{"compound": "La3Ir4P4", "space_group": "Immm", "system": "neutral N interstitial, 33-atom cell", "method": "vdW-DF2", "density of states within about 0.4 eV of the Fermi level [states/eV per atom]": 0.414}